Task: estimate the r²SCAN ΔSCF on r²SCAN+rVV10 geometries result for a surface Zn atom (bonded to 4 O; 1.8 Å below the adsorbate-free surface's top heavy atom) beside reacted GaEt3 (split into C4H10Ga (on O) and C2H5 (on Ga)) on bare non-crystalline InGaZnO₄ (areal coverage of 0.86 per square nanometer) (remark: its lab check passed, but had no case like this; one small patch, and a learned potential made the glass; its calibration, in a metal, may not carry over; other products may be lower).
Answer: Zn 2p3/2 XPS binding energy referred to the vacuum level of the surface before adsorption and calibrated to a single measured peak 1027.51 eV